DFT results

We ran r²SCAN on Li4ZrNbN4 (P2/m) and found that its magnetic moment is 0.00 μB per atom.

We ran r²SCAN on SrEuZr2O6 (Imm2) and found that its magnetic moment is 0.70 μB per atom.

We ran r²SCAN on LaLuOs4P4 (P4/mmm) and found that its magnetic moment is 0.00 μB per atom.

We ran r²SCAN+U on K2MgCrF6 (P4_2/mmc) and found that its magnetic moment is 0.40 μB per atom.

When HgBr2 (Pbca) is calculated with r²SCAN+D4, the magnetic moment is 0.00 μB per atom.

When RuIrBr6 (P-31m) is calculated with r²SCAN+rVV10, the magnetic moment is 0.00 μB per atom.

When MnVO4 (Imma) is calculated with r²SCAN, the magnetic moment is 0.00 μB per atom.

We ran GGA-PBE on Ir4PbB4 (P4_2/n) and found that its magnetic moment is 0.00 μB per atom.

We ran GGA-PBE on AgMn4F12 (Im-3m) and found that its magnetic moment is 1.00 μB per atom.

We ran r²SCAN on CaSn2 (P-3m1) and found that its magnetic moment is 0.00 μB per atom.

We ran r²SCAN on Fe2ReO6 (P42/mnm) and found that its magnetic moment is 0.00 μB per atom.

When BaSr3Nb2Mo2O12 (P4/n) is calculated with r²SCAN, the magnetic moment is 0.00 μB per atom.

We ran r²SCAN+rVV10 on CsSbS2 (C2/c) and found that its magnetic moment is 0.00 μB per atom.

When Rb2MgVF6 (Fm-3m) is calculated with r²SCAN+U (remark: the magnetic order is undecided), the magnetic moment is 0.30 μB per atom.

When In2ZrCl6 (Fm-3m) is calculated with GGA-PBE, the magnetic moment is 0.00 μB per atom.

We ran r²SCAN on dichromium triselenide (Cr2Se3) (R-3c) and found that its magnetic moment is 1.20 μB per atom.

We ran r²SCAN on MgIr5Al2B2 (Cmmm) and found that its magnetic moment is 0.00 μB per atom.

We ran GGA-PBE on Nb2SiTe4 (P2_1/c) and found that its magnetic moment is 0.00 μB per atom.

When Ta5RuB4 (Pmm2) is calculated with GGA-PBE, the magnetic moment is 0.00 μB per atom.

We ran r²SCAN+U+rVV10 on BaCoO2 (P3121) and found that its magnetic moment is 0.00 μB per atom.

We ran r²SCAN+D4 on C2NS2 (P2/c) and found that its magnetic moment is 0.00 μB per atom.

We ran r²SCAN on Chevrel-type CdMo6Se8 and found that its magnetic moment is 0.00 μB per atom.

We ran r²SCAN on ordered GeSe0.5S0.5 (P2_1/m) and found that its magnetic moment is 0.00 μB per atom.

When LiNiInSn (F-43m) is calculated with r²SCAN, the magnetic moment is 0.00 μB per atom.